Simulation summary

DFT-HSE06 run on BaAgCuSiTe4 [P31], temperature: 400 finished: lattice thermal conductivity along c at 400 K by the Boltzmann equation in HSE06 = 0.43 W/(m K)